Simulation summary

When the pre-reactive complex in the gas-phase insertion reaction of HfCl<sub>4</sub> with SiCl<sub>2</sub> to give Hf(SiCl<sub>3</sub>)Cl<sub>3</sub> (singlet) is calculated with ωB97M-V//ωB97X-D3(BJ) (remark: not checked against measurements), the enthalpy relative to the separated reactants at 298 K is -69.7 kJ/mol. We ran r2SCAN-D4//ωB97X-D3(BJ) on the reactant complex (RC) for the ligand-exchange reaction RuF5 + BH3 → RuHF4 + BH2F in the gas phase (spin quartet) (remark: not checked against measurements) and found that its enthalpy relative to the separated reactants at 298 K is -28.6 kJ/mol. When the product complex of the gas-phase ligand exchange Ni(CH2CHCH2)Cp + SiH2Cl2 → NiCpCl + SiH2ClCH2CHCH2 (singlet) is calculated with PW6B95-D3(BJ)//ωB97X-D3(BJ) (remark: not checked against measurements), the enthalpy relative to the separated reactants at 298 K is -18.6 kJ/mol. We ran ωB97M-V//ωB97X-D3(BJ) on an intermediate in the gas-phase ligand-exchange reaction B(CH<sub>3</sub>)<sub>3</sub> + AlH<sub>3</sub> → BH(CH<sub>3</sub>)<sub>2</sub> + AlH<sub>2</sub>(CH<sub>3</sub>) (singlet, with both the old and the new bonds) (remark: not checked against measurements) and found that its enthalpy relative to the separated reactants at 298 K is -69.2 kJ/mol. When the reactant complex of the gas-phase reaction HfCpCl3 + SiH3OH → Hf(OSiH3)Cl3 + CpH (singlet; second reactant: a molecular model of a lone silanol, in its smallest model; surface modeled: silica) is calculated with PW6B95-D3(BJ)//ωB97X-D3(BJ) (remark: not checked against measurements), the enthalpy relative to the separated reactants at 298 K is -46.7 kJ/mol. When the exit-channel complex of the gas-phase InF<sub>3</sub> + SiCl<sub>3</sub> → InF<sub>2</sub> + SiCl<sub>3</sub>F abstraction (doublet) is calculated with ωB97M-V//ωB97X-D3(BJ) (remark: not checked against measurements), the enthalpy relative to the separated reactants at 298 K is -248.0 kJ/mol. When the reactant complex of the gas-phase reaction MoH2Cp2 + SiF(OSiH3)3 → MoHCp2F + SiH(OSiH3)3 (singlet; second reactant: a molecular model of a fluoride; surface modeled: silica) is calculated with PBE0-D3(BJ)//ωB97X-D3(BJ) (remark: not checked against measurements), the enthalpy relative to the separated reactants at 298 K is -34.2 kJ/mol. When the reactant complex of the gas-phase reaction HfCpCl3 + HOSiH2OSiH2OH → Hf(OSiH2OSiH2OH)CpCl2 + HCl (singlet; second reactant: a molecular model of a pair of neighbouring silanols; surface modeled: silica) is calculated with ωB97M-V//ωB97X-D3(BJ) (remark: not checked against measurements), the enthalpy relative to the separated reactants at 298 K is -96.3 kJ/mol.